Simulation summary

cristobalite-like GeSe2 (I-42d), interstitial Ru by DD-RSH-CAM (remark: this charge state isn't settled) => shortest Ru–Se separation, defect charge +2 2.47 Å, shortest Ru–Ge separation, defect charge 0 2.34 Å, shortest Ru–Ge separation, defect charge -2 2.36 Å, shortest Ru–Ge separation, defect charge -3 2.35 Å, shortest Ru–Ge separation, defect charge -4 2.30 Å